Computed values

r²SCAN+rVV10 run on polar orthorhombic (Pca21) ZrO2, (011) film at +2% biaxial strain, uniform polarization reversal with oxygen crossing the cation planes, through Pbcm (remark: this method missed its lab check; real films switch at far lower fields) finished: intrinsic switching field from the maximum slope of the energy path, forward = 13.1 MV/cm, ideal coercive field from the steepest point of the switching energy profile, backward = 13.1 MV/cm
r²SCAN+rVV10 run on polar orthorhombic (Pca21) HfO2 with N on 1.56% of the anion sites and F on 1.56% of the anion sites, stress-free, Hf32O62NF cell, uniform polarization reversal through the tetragonal structure (remark: this method missed its lab check; real films switch at far lower fields) finished: intrinsic switching field from the maximum slope of the energy path, forward = 19.7 MV/cm, ideal coercive field from the steepest point of the switching energy profile, backward = 18.4 MV/cm
DFT (LDA) run on polar orthorhombic (Pca21) Hf0.5Zr0.5O2, (101) film at +2% biaxial strain, one quasi-random Hf16Zr16O64 cell, uniform polarization reversal with oxygen crossing the cation planes, through Pbcm (remark: the same calculation in r2SCAN+rVV10 missed its lab check; real films switch at far lower fields) finished: intrinsic switching field from the maximum slope of the energy path, forward = 18.4 MV/cm, ideal coercive field from the steepest point of the switching energy profile, backward = 18.5 MV/cm
DFT (r2SCAN) run on hafnium-doped wurtzite Zn0.67Mg0.33O (4.17% of the cation sites) with 4.17% compensating cation vacancies, stress-free, one quasi-random Zn28Mg16Hf2O48 cell, uniform polarization reversal through the layered hexagonal structure (remark: the same calculation in r2SCAN+rVV10 missed its lab check; real films switch at far lower fields) finished: intrinsic switching field from the maximum slope of the energy path, forward = 5.9 MV/cm, ideal coercive field from the steepest point of the switching energy profile, backward = 6.7 MV/cm
DFT (LDA) run on Ti-alloyed polar Pca2₁ HfO2 with Ti on 12.5% of cation sites, (111) film at 0% biaxial strain, one quasi-random Hf28Ti4O64 cell, uniform polarization reversal with oxygen crossing the cation planes, through Pbcm (remark: the same calculation in r2SCAN+rVV10 missed its lab check; real films switch at far lower fields) finished: intrinsic switching field from the maximum slope of the energy path, forward = 16.7 MV/cm, ideal coercive field from the steepest point of the switching energy profile, backward = 17.2 MV/cm
DFT (r2SCAN) run on wurtzite AlN with 8.33% Zn and 8.33% Ge on the cation sublattice, stress-free, one quasi-random Al40Zn4Ge4N48 cell, uniform polarization reversal through the layered hexagonal structure (remark: the same calculation in r2SCAN+rVV10 missed its lab check; real films switch at far lower fields) finished: intrinsic switching field from the maximum slope of the energy path, forward = 34.8 MV/cm, ideal coercive field from the steepest point of the switching energy profile, backward = 35.4 MV/cm
DFT-PBEsol run on polar orthorhombic (Pca21) ZrO2 with Be on 3.12% of the cation sites and compensating vacancies on 1.56% of the O sites, (001) film at -2% biaxial strain, one quasi-random Zr31BeO63 cell, uniform polarization reversal through the tetragonal structure (remark: the same calculation in r2SCAN+rVV10 missed its lab check; real films switch at far lower fields) finished: intrinsic switching field from the maximum slope of the energy path, forward = 8.3 MV/cm, ideal coercive field from the steepest point of the switching energy profile, backward = 10.8 MV/cm
r²SCAN+rVV10 run on wurtzite Al0.67Sc0.33N with C on 2.08% of the anion sites and O on 2.08% of the anion sites, stress-free, one quasi-random Al32Sc16CN46O cell, uniform polarization reversal through the layered hexagonal structure (remark: this method missed its lab check; real films switch at far lower fields) finished: intrinsic switching field from the maximum slope of the energy path, forward = 12.5 MV/cm, ideal coercive field from the steepest point of the switching energy profile, backward = 11.0 MV/cm